HfO2/SiO2 on Si0.5Ge0.5(001) strained to Si, Si atom (bonded to 1 F at 1.61 Å, 2 Si at 2.37 to 2.44 Å and 1 Ge at 2.41 Å; bonded to the added F; 0.5 Å into the Si0.5Ge0.5 from the Si0.5Ge0.5/SiO2 interface at the channel's upper face) at a Si dangling bond (backed by two Si and one Ge) with added F (charge 0; 0.2 Å into the amorphous SiO2 from the Si0.5Ge0.5/SiO2 interface at the channel's upper face) in a stack; hybrid DFT (HSE06) (remark: one small model of the interface; the alloy is an ordered stand-in); intrinsic-atomic-orbital (IAO) charge of Si (ground state): 0.64 e